When Ca₃MgS₂O₂ (space group Cmmm) is calculated with DFT-PBEsol (remark: doubtful: the cell and its end members may not have kept one structure), the alloy formation enthalpy from the Cmmm parent compounds Ca₃MgO₄ and Ca₃MgS₄ is 298.0 meV per atom.